Computed values

optPBE-vdW gives Y2Au2Ga [Cmmm] a formation energy of -0.78 eV per atom.

DFT (LDA) predicts that Mg2Cu6B [Fm-3m] has a formation energy of 0.01 eV per atom.